Simulation summary

Calculations on SrCo2ZrO6 [P4/mmm] with SevenNet-0 (machine-learned potential) yield a C44 of 54.43 GPa. With MACE-MPA-0+D3(BJ) (machine-learned potential), we obtain for LaLuAl2O6 [P4/mmm] a C44 of 139.6 GPa. Calculations on YBa2NbO6 [P4/mmm] with SevenNet-l3i5 (machine-learned potential) yield a C44 of 54.63 GPa, a Poisson's ratio (Voigt–Reuss–Hill average) of 0.265, a longitudinal wave speed c_L in a polycrystal of 6.219 km s⁻¹, a polycrystalline shear wave velocity of 3.518 km s⁻¹ and an elastic Debye temperature θ_D of 463.8 K. With PET-OMat-S (machine-learned potential), we obtain for TaV2N3 [P-6m2] a C44 of 201.3 GPa, a Poisson's ratio (Voigt–Reuss–Hill average) of 0.218, a longitudinal wave speed c_L in a polycrystal of 8.271 km s⁻¹, a polycrystalline shear wave velocity of 4.965 km s⁻¹ and an elastic Debye temperature θ_D of 773.4 K. Calculations on IrNiCu [P3m1] with MACE-MPA-0 (machine-learned potential) yield a C44 of 78.00 GPa, a Poisson's ratio (Voigt–Reuss–Hill average) of 0.310, a longitudinal wave speed c_L in a polycrystal of 5.050 km s⁻¹, a polycrystalline shear wave velocity of 2.648 km s⁻¹ and an elastic Debye temperature θ_D of 378.1 K. With MACE-MPA-0 (machine-learned potential), we obtain for Sr2PbTiO6 [P4/mmm] a C44 of 60.84 GPa. With MACE-MPA-0 (machine-learned potential), we obtain for BaPbHf2O6 [P4/mmm] a C44 of 79.88 GPa, a Poisson's ratio (Voigt–Reuss–Hill average) of 0.273, a longitudinal wave speed c_L in a polycrystal of 5.643 km s⁻¹, a polycrystalline shear wave velocity of 3.154 km s⁻¹ and an elastic Debye temperature θ_D of 427.4 K. Calculations on Ti2SSe3 [P3m1] with PBE+D3(BJ) yield a C44 of 5.26 GPa and a Poisson's ratio (Voigt–Reuss–Hill average) of 0.325. With MACE-MPA-0 (machine-learned potential), we obtain for WSeO6 [P4/mmm] a C44 of 55.16 GPa. Calculations on Cd2SeTe [P3m1] with PET-OMat-S (machine-learned potential) yield a C44 of 11.87 GPa, a Poisson's ratio (Voigt–Reuss–Hill average) of 0.341, a longitudinal wave speed c_L in a polycrystal of 3.242 km s⁻¹, a polycrystalline shear wave velocity of 1.591 km s⁻¹ and an elastic Debye temperature θ_D of 165.8 K. Calculations on CsScPBr [R3m] with MACE-MPA-0 (machine-learned potential) yield a C44 of 15.05 GPa, a Poisson's ratio (Voigt–Reuss–Hill average) of 0.293, a longitudinal wave speed c_L in a polycrystal of 3.663 km s⁻¹, a polycrystalline shear wave velocity of 1.982 km s⁻¹ and an elastic Debye temperature θ_D of 209.9 K. Calculations on tetragonal PdS with MACE-MPA-0 (machine-learned potential) yield a C44 of 25.85 GPa, a Poisson's ratio (Voigt–Reuss–Hill average) of 0.374, a longitudinal wave speed c_L in a polycrystal of 4.929 km s⁻¹, a polycrystalline shear wave velocity of 2.209 km s⁻¹ and an elastic Debye temperature θ_D of 283.1 K. With Stillinger-Weber (force field), we obtain for Hg2Zn2SeTe3 [R3m] a C44 of 15.65 GPa, a Poisson's ratio (Voigt–Reuss–Hill average) of 0.337, a longitudinal wave speed c_L in a polycrystal of 3.231 km s⁻¹, a polycrystalline shear wave velocity of 1.601 km s⁻¹ and an elastic Debye temperature θ_D of 173.0 K. With DFT-PBE, we obtain for In2AlSb3 [I-4m2] (remark: doubtful) a C44 of 27.09 GPa, a Poisson's ratio (Voigt–Reuss–Hill average) of 0.277, a H_V (empirical estimate) of 3.116 GPa, a longitudinal wave speed c_L in a polycrystal of 3.650 km s⁻¹, a polycrystalline shear wave velocity of 2.027 km s⁻¹ and an elastic Debye temperature θ_D of 206.9 K. With SevenNet-l3i5 (machine-learned potential), we obtain for Zr2CO [R-3m] a C44 of 73.45 GPa, a Poisson's ratio (Voigt–Reuss–Hill average) of 0.326, a longitudinal wave speed c_L in a polycrystal of 6.705 km s⁻¹, a polycrystalline shear wave velocity of 3.408 km s⁻¹ and an elastic Debye temperature θ_D of 484.8 K. With PET-MAD-S 1.6 (machine-learned potential), we obtain for Ge3SSe2 [P-3m1] a C44 of 55.10 GPa, a Poisson's ratio (Voigt–Reuss–Hill average) of 0.239, a longitudinal wave speed c_L in a polycrystal of 4.492 km s⁻¹, a polycrystalline shear wave velocity of 2.629 km s⁻¹ and an elastic Debye temperature θ_D of 311.8 K.